DFT results

| crystal | case | theory | remark | O K-edge absorption intensity at the top of peak 1 of 2 (as a cross section) [Mb] | maximum cross-section σ_max of O K-edge absorption peak 2 of 2 [Mb] |
|---|---|---|---|---|---|
| amorphous In-Ga oxide (In:Ga = 2:1) | O atom (neighbours Ga at 1.82 Å (which has 5 O), Ga at 1.91 Å (6 O), In at 2.15 Å (6 O)), defect-free, quenched sample 3, 1 eV broadening, energy scale calibrated to ZnO's measured peak | r2SCAN with half a core hole | not checked against measurements; a learned potential made the glass | 0.95 | 1.11 |